Task: estimate the HSE06+BSE result for wurtzite BeSe.
Answer: median optical transition energy E_med 6.237 eV

Q: What does mBJ give for Sn_Si in 2H-SiC (substituted fraction x = 1/24)?
A: The median optical transition energy E_med is 8.176 eV.